MgZnSe2 in P-4m2, #115, Pt_Zn center, an ordered alloy
functional: r2SCAN+rVV10
remark: this charge state isn't settled
r_min(Pt–Se), charge state q = +1: 2.49 angstrom
off-center displacement of Pt (charge state +1): 0.01 angstrom